compound & space group & case & functional & electronic density of states near the Fermi level (within about 0.4 eV) [states/eV per atom] \\
\hline
Ta-Mo-Ir compound Ta₅MoIr₆ & Cm & middle pair & SCAN+rVV10 & 0.657 \\